Calculated properties

| Formula | Symmetry | System | experiment | Method | Remark | Result |
|---|---|---|---|---|---|---|
| naquite (FeSi) | - | compare: elements | formation enthalpy -80.4 kJ/mol (298 K) | LDA | - | volume in LDA 10.42 Å³ per atom; formation energy in LDA -0.627 eV per atom; largest moment on an atom in LDA 0.00 μB |
| ZrNb2C3 | No. 12 | - | - | r²SCAN | - | net magnetic moment 0.0 μB/atom |
| CaF2-type NiSi2(331) surface | - | treated as non-magnetic | NiSi2 (Fm-3m): work function 5.03 eV | LDA | - | work function 4.9 eV |
| Hf2Ni4Cu3 | No. 12 | - | - | r²SCAN | - | shear modulus 69 GPa; Young's modulus 184 GPa |
| Sc5Pt4Ge6 | Immm | - | - | r²SCAN | - | bulk modulus 131 GPa |
| Be2GeSiN4 | No. 82 | In_Si defect | - | the study of a defect (r²SCAN, against HSE06's band edges) | - | defect's formation energy in mid-gap, under the growth that favours it 2.97 eV |
| ordered Mg0.5Zn0.5S(112) surface | No. 115 | - | - | the study of adsorption in HSE06 (starting from r²SCAN+rVV10's structures) | - | adsorption energy of CO by HSE06 -0.41 eV |
| MgIn2GeN4 | Pc | - | - | r²SCAN | - | computed band gap 1.4 eV |
| Ba2Pt2In | No. 15 | - | - | r²SCAN | - | bulk modulus 58 GPa |
| Ba2SnTe3 | No. 15 | - | - | HSE | - | computed least direct gap 2.27 eV; computed band gap with spin-orbit coupling 2.16 eV |
| Ti5CuBi3 | No. 193 | - | - | r²SCAN+rVV10 | - | shear modulus 66 GPa; Young's modulus 166 GPa |
| Sr4Mg3Au | No. 123 | - | - | r²SCAN | - | shear modulus 12 GPa; Young's modulus 31 GPa |
| BaCaHgTe3 | Cmcm | - | - | r²SCAN+rVV10 | - | density 6.19 g/cm³; energy above competing phases 16 meV/atom; cohesive energy 3.50 eV/atom |
| BaCu2S2 | No. 139 | - | - | r²SCAN | - | formation energy -1.1 eV/atom |
| Na3GaSe3 | No. 14 | - | - | r²SCAN+rVV10 | - | net magnetic moment 0.0 μB/atom |
| KCd2Zn2P3 | No. 166 | - | - | r²SCAN | - | density 4.52 g/cm³; energy above competing phases -6 meV/atom; cohesive energy 2.38 eV/atom |
| GaAl2N3 | No. 36 | - | - | DD-r²SCANH with spin-orbit coupling | - | excess of the least direct gap over the band gap by DD-r2SCANH 0.00 eV |
| SnSb2Te3 | No. 164 | - | - | r²SCAN+rVV10 | - | shear modulus 8 GPa; Young's modulus 24 GPa |
| CuZn2GaTe4 | I-42m | - | - | HSE06 with spin-orbit coupling | - | overall share of the valence edge's spins on one axis in HSE06 51 %; spin splitting at the conduction edge in HSE06 0.000 meV; linear coefficient of the conduction edge's spin splitting in HSE06 0.28 eV Å; share of Rashba's pattern in the conduction edge's spins in HSE06 52 %; share of the conduction edge's spins on one axis in HSE06 100 %; overall share of the conduction edge's spins on one axis in HSE06 50 % |
| ordered MoTe1.5Se0.5 | No. 156 | - | - | the study of doping limits (r²SCAN+rVV10, against HSE06's band edges) | - | n-type doping limit below the conduction-band bottom -0.99 eV |
| BaMgF4 | No. 63 | - | - | r²SCAN | - | net magnetic moment 0.0 μB/atom |
| 4H-SiC | P63mc | Te on Si's site | - | r²SCAN, against HSE06's band edges | - | defect's donor level, below the conduction-band bottom 0.61 eV; defect's deepest level, from the nearer band edge 0.83 eV |
| tetragonal Zn2TiO4 | - | - | Zn2TiO4 (cubic inverse spinel, Fd-3m): optical gap 3.44 eV (direct Tauc plot, phase assigned within multiphase powder, diffuse reflectance Tauc plot) | HSE | - | computed band gap 4.2 eV |
| La3BeScS7 | No. 173 | - | - | a calculation of effective masses (r²SCAN on HSE06's structure, without spin-orbit coupling) | - | electrons' distance to the next band at their edge 1.14 eV; holes' least distance to the next band, among the states near their edge 0.00 eV; hole mass in the lightest direction 0.93 mₑ; hole mass in the heaviest direction 1.18 mₑ; distance from the holes' edge to the other spin's 0.00 eV; holes' distance to the next band at their edge 0.02 eV |
| wurtzite-derived Mg2SbN3 | No. 36 | - | - | HSE | - | computed least direct gap 2.70 eV; computed band gap with spin-orbit coupling 2.70 eV |
| Mg16Sn8Ge8BiP31 | P1 | (11-1) surface | - | r²SCAN | - | surface energy 0.8 J/m2 |
| Ce5Zr3O16 | No. 21 | - | - | the study of doping limits (r²SCAN, against HSE06's band edges) | - | n-type doping limit below the conduction-band bottom -0.65 eV; p-type doping limit above the valence-band top 1.71 eV |
| Y2CuGeBi(20-23) surface | No. 194 | - | - | r²SCAN | - | surface energy 1.1 J/m2 |
| PbDyCuSe3 | Pnma | - | - | derived from a search for surface states (r²SCAN) | 4f levels left out | share of the crystal's semilocal gap that the face keeps 62 % |
| Al7BN8 | Cm | interstitial As | - | the study of a defect (r²SCAN, against HSE06's band edges) | - | defect's formation energy in mid-gap, under the growth that favours it 5.91 eV; interstitial's formation energy in mid-gap, from its element 5.91 eV |
| SrCa5O6 | No. 164 | - | - | r²SCAN | - | volume 14 Å³/atom |
| LiSr17Cu18P18(01-11) surface | No. 156 | - | - | r²SCAN | - | surface energy 1.0 J/m2 |